Calculated properties

When CuFe₄La₃O₁₅Sr₂ in R3̄m is calculated with r2SCAN+U, the log-log slope of magnetic moment versus volume is 0.15 and the bulk modulus −V(∂P/∂V) is 179 GPa.
We ran r²SCAN on intermetallic Ti₈V₂Fe in C2/m and found that its log-log slope of magnetic moment versus volume is 2.17 and its bulk modulus −V(∂P/∂V) is 105 GPa.
We ran r²SCAN on the copper chromium titanium sulfide Cu₂Cr₃TiS₈ in R3̄m and found that its log-log slope of magnetic moment versus volume is 0.57 and its bulk modulus −V(∂P/∂V) is 96.2 GPa.
When intermetallic Hf₆Zn₇ in R3̄m is calculated with r²SCAN, the log-log slope of magnetic moment versus volume is 0.68 and the bulk modulus −V(∂P/∂V) is 118 GPa.
When Ti4WMn5 in P4/mmm is calculated with r²SCAN, the log-log slope of magnetic moment versus volume is 4.87 and the bulk modulus −V(∂P/∂V) is 153 GPa.
When intermetallic GdAl in Cmcm is calculated with r²SCAN, the log-log slope of magnetic moment versus volume is 0.12 and the bulk modulus −V(∂P/∂V) is 63.3 GPa.
When the holmium titanium germanide HoTiGe in P4/nmm is calculated with r²SCAN (remark: 4f moments left out), the log-log slope of magnetic moment versus volume is 0.37 and the bulk modulus −V(∂P/∂V) is 95.2 GPa.
We ran r²SCAN on the chromium phosphide Cr₁₂P₇ in P6̄ and found that its log-log slope of magnetic moment versus volume is 2.13 and its bulk modulus −V(∂P/∂V) is 99.1 GPa.
When intermetallic La₃Co₇Zn₂ in R3̄m is calculated with r²SCAN, the log-log slope of magnetic moment versus volume is 1.05 and the bulk modulus −V(∂P/∂V) is 88.3 GPa.
When intermetallic NbCoRuAl in F4̄3m is calculated with r²SCAN, the log-log slope of magnetic moment versus volume is 1.41 and the bulk modulus −V(∂P/∂V) is 214 GPa.
We ran r²SCAN on intermetallic Sr₂Ni₉Ga in Cmmm and found that its log-log slope of magnetic moment versus volume is 1.29 and its bulk modulus −V(∂P/∂V) is 122 GPa.
When the europium aluminum arsenide Eu₃Al₂As₄ in C2/c is calculated with r2SCAN+rVV10, the log-log slope of magnetic moment versus volume is 0.00 and the bulk modulus −V(∂P/∂V) is 52.6 GPa.
We ran r²SCAN on intermetallic TiVWCr in F4̄3m and found that its log-log slope of magnetic moment versus volume is 5.02 and its bulk modulus −V(∂P/∂V) is 182 GPa.
When Sr4SnBi in P4/mmm is calculated with r²SCAN, the log-log slope of magnetic moment versus volume is 0.65 and the bulk modulus −V(∂P/∂V) is 27.4 GPa.
When Gd2Pt3InGa4 in Cmc21 is calculated with r²SCAN, the log-log slope of magnetic moment versus volume is 0.07 and the bulk modulus −V(∂P/∂V) is 117 GPa.
We ran r²SCAN on intermetallic ScCoRuAl in F4̄3m and found that its log-log slope of magnetic moment versus volume is 6.91 and its bulk modulus −V(∂P/∂V) is 131 GPa.
When La3CTe in P21/m is calculated with r2SCAN+rVV10, the log-log slope of magnetic moment versus volume is 1.48 and the bulk modulus −V(∂P/∂V) is 52.6 GPa.
When the copper titanium sulfide Cu₃TiS₄ in I4̄2m is calculated with r²SCAN, the log-log slope of magnetic moment versus volume is 1.25 and the bulk modulus −V(∂P/∂V) is 85.4 GPa.
We ran r2SCAN+U on the manganese gallium ruthenium oxide MnGaRuO₆ in P4₂nm and found that its log-log slope of magnetic moment versus volume is 0.57 and its bulk modulus −V(∂P/∂V) is 230 GPa.
We ran r2SCAN+rVV10 on KEuS2 in R-3m and found that its log-log slope of magnetic moment versus volume is 0.11 and its bulk modulus −V(∂P/∂V) is 41.4 GPa.
We ran r²SCAN on Mn4Zn5 in I4/mmm and found that its log-log slope of magnetic moment versus volume is 0.69 and its bulk modulus −V(∂P/∂V) is 88.2 GPa.
When CoO₆RhTe in P3̄1c is calculated with r2SCAN+U, the log-log slope of magnetic moment versus volume is 0.00 and the bulk modulus −V(∂P/∂V) is 137 GPa.
We ran r2SCAN+rVV10 on the barium gold phosphide Ba₅AuP in P2₁/m and found that its log-log slope of magnetic moment versus volume is -0.35 and its bulk modulus −V(∂P/∂V) is 13.2 GPa.
When intermetallic Ba₄SrPt in Cmcm is calculated with r²SCAN, the log-log slope of magnetic moment versus volume is -0.33 and the bulk modulus −V(∂P/∂V) is 13.0 GPa.
When the barium oxide Ba₃O in Cmme is calculated with r2SCAN+rVV10, the log-log slope of magnetic moment versus volume is -0.15 and the bulk modulus −V(∂P/∂V) is 9.0 GPa.
When intermetallic Sc₈CuAg₂ in C2/m is calculated with r²SCAN, the log-log slope of magnetic moment versus volume is 0.77 and the bulk modulus −V(∂P/∂V) is 70.7 GPa.
When intermetallic Ti₄Zn₃ in P6/mmm is calculated with r²SCAN, the log-log slope of magnetic moment versus volume is 2.13 and the bulk modulus −V(∂P/∂V) is 120 GPa.
We ran r²SCAN on HfTiCoRh in F-43m and found that its log-log slope of magnetic moment versus volume is 1.11 and its bulk modulus −V(∂P/∂V) is 173 GPa.
We ran r²SCAN on intermetallic Sc₃In₂Al in P4/mmm and found that its log-log slope of magnetic moment versus volume is 0.58 and its bulk modulus −V(∂P/∂V) is 73.5 GPa.
We ran r²SCAN on intermetallic Co₂CuAl₃ in P4/mmm and found that its log-log slope of magnetic moment versus volume is 3.19 and its bulk modulus −V(∂P/∂V) is 159 GPa.
We ran r²SCAN on intermetallic Y₃ScGa₂ in Ibam and found that its log-log slope of magnetic moment versus volume is 0.12 and its bulk modulus −V(∂P/∂V) is 59.7 GPa.
When intermetallic Ba₂SrAg in P2₁2₁2₁ is calculated with r²SCAN, the log-log slope of magnetic moment versus volume is 0.31 and the bulk modulus −V(∂P/∂V) is 13.3 GPa.